First-principles data

PET-OMat-S+D3(BJ) (machine-learned potential) predicts that zinc metatitanate (ZnTiO₃) (Pna2₁, #33) (+3% biaxial strain in the (001) plane) has an energy difference ΔE with respect to the unstrained lattice of 14.09 meV per atom and an average in-plane stress (tensile positive) of 6.779 GPa.